crystal; space group; case; functional; remark; substitution energy [eV]
Hf5Si3; P6_3/mcm; In replacing Si (InSi), 1 in 12; DFT-r2SCAN; -; 1.85
CuBiO2; P-1; Zn replacing Cu (ZnCu) (site 2 of 2), 1 in 6; r²SCAN+rVV10; -; 0.40
In5Ga2P3Sb4; Cm; Si replacing In (SiIn) (site 3 of 5), 1 in 15; SOGGA; doubtful; 0.56
HfZrAsP; P-6m2; S replacing P (SP), 1 in 8; SG4; doubtful: it includes the strain energy of another functional's geometry; -0.12
Sr2Cr3As2O2; C2; Te replacing As (TeAs), 1 in 8; DFT-HSE06; doubtful: it includes the strain energy of another functional's geometry; -0.05
Pb2CdSeTe2; P-3m1; Sb replacing Te (SbTe), 1 in 8; DFT-r2SCAN; -; 1.57
n = 2 Ruddlesden–Popper Sr3Ti2O7; -; Mg replacing Ti (MgTi), 1 in 8; r²SCAN+D3(BJ); doubtful: it includes the strain energy of another functional's geometry; 6.69
BeHg3Se2Te2; Pmm2; Br replacing Se (BrSe) (next to 4 Hg), 1 in 8; PET-OMat-S (machine-learned potential); -; -0.27